According to r²SCAN+rVV10, B1 F1 Se1 [R3m] has a V/N of 15.8 A^3/atom. According to r²SCAN, K1 O3 Rb1 Te1 [P-3] has a hole eff. mass (ab plane) of 9.9 m_0 and a c-axis hole mass m_h,c of 2.0 m_0. According to r²SCAN, H4 N1 O12 P3 Zr2 [R3c] has a heat of formation of -2.40 eV per atom. At the r²SCAN+rVV10 level, Cl10 N1 Rb3 Re2 [I4/mmm] shows an electron occupation of the 4p subshell per rubidium atom of 6.0, a centroid of the occupied Rb 4p PDOS (E_VBM = 0) of -9.33 eV, an electron occupation of the 5d subshell per rhenium atom of 4.8, a centroid of the occupied Re 5d PDOS (E_VBM = 0) of -3.51 eV, an electron occupation of the 2p subshell per nitrogen atom of 3.6 and a centroid of the occupied N 2p PDOS (E_VBM = 0) of -4.51 eV.